Within PBE, a neutral S vacancy (next to 4 Cd) in Cd2HgS2Se (P3m1, trigonal) (24-site supercell, all Δμ = 0 relative to the elemental phases) is found to have a ΔEf of 2.55 eV.
A neutral F interstitial in trigonal Te (P3121) (27-atom cell, from the pure elements) was studied in PBE+D3(BJ) (remark: doubtful), where its ΔEf equals -1.56 eV.
Neutral In on the Al site (site 1 of 2) in In2GaAl2Sb5 (Cm, monoclinic) (30-site supercell, all Δμ = 0 relative to the elemental phases) was studied in LDA (remark: doubtful: it includes the strain energy of another functional's geometry), where its ΔEf equals -0.07 eV.
Within PBE, a neutral Li vacancy in LiRuGa4 (P4/mmm, tetragonal) (24-site supercell, all Δμ = 0 relative to the elemental phases) is found to have a ΔEf of 0.96 eV.
A neutral Si vacancy (site 2 of 4) in ordered Zr0.25Ti0.75Si (Pm, monoclinic) (32-site supercell, all Δμ = 0 relative to the elemental phases) was studied in PBE, where its ΔEf equals 2.59 eV.
Within PBE+D3(BJ), a neutral Se vacancy (site 2 of 3) in ZrTiSe3Te (Pm, monoclinic) (24-site supercell, all Δμ = 0 relative to the elemental phases) is found to have a ΔEf of 2.39 eV.
A neutral Cl vacancy (site 2 of 2) in AlCl3 (C2/m, monoclinic) (+2.4% biaxial (001) strain, 32-atom supercell, Cl-rich conditions) was studied in SevenNet-l3i5+D3(BJ) (machine-learned potential), where its ΔEf equals 2.56 eV.
A neutral O vacancy (next to 1 Ge) in Hf2GeSiO8 (I-4, tetragonal) (24-site supercell, all Δμ = 0 relative to the elemental phases) was studied in revTPSS (remark: doubtful: it includes the strain energy of another functional's geometry), where its ΔEf equals 3.67 eV.
Within LAK, a neutral O vacancy (next to 1 Sc and 2 Ta) in ScTaO4 (Cmmm, orthorhombic) (24-site supercell, all Δμ = 0 relative to the elemental phases) (remark: doubtful: it includes the strain energy of another functional's geometry) is found to have a ΔEf of 6.91 eV.
Within MACE-MPA-0 (machine-learned potential), neutral In on the Ag site (next to 8 Ag and 4 In) in Ag6InSn (P4/mmm, tetragonal) (32-site supercell, all Δμ = 0 relative to the elemental phases) is found to have a ΔEf of 0.17 eV.
A neutral W vacancy (next to 5 Se and 1 Te) in WSeTe (Pm, monoclinic) (24-site supercell, all Δμ = 0 relative to the elemental phases) was studied in LDA (remark: doubtful: it includes the strain energy of another functional's geometry), where its ΔEf equals 3.73 eV.
Within PBEsol, a neutral Cu-on-Al antisite in chalcopyrite CuAlS2 (I-42d) (32-atom cell, from the pure elements) is found to have a ΔEf of 2.47 eV.
A neutral Hf vacancy (next to 6 Hf, 2 Y and 4 Zr) in YHf2Zr (Pmm2, orthorhombic) (32-site supercell, all Δμ = 0 relative to the elemental phases) was studied in PET-OMat-S (machine-learned potential), where its ΔEf equals 2.31 eV.
A neutral Ir vacancy in pyrite IrTe2 (supercell of 24 atoms, under tellurium-rich conditions) was studied in optB88-vdW (remark: doubtful: it includes the strain energy of another functional's geometry), where its ΔEf equals -0.93 eV.
A neutral Te vacancy in rhombohedral AgSbTe2 (28-site supercell, all Δμ = 0 relative to the elemental phases) was studied in r2SCAN, where its ΔEf equals 1.67 eV.
Within PET-OMat-S (machine-learned potential), neutral interstitial Mo in TaMo3S6Se2 (Pm, monoclinic) (24-site supercell, all Δμ = 0 relative to the elemental phases) (remark: doubtful: it includes the strain energy of another functional's geometry) is found to have a ΔEf of 0.72 eV.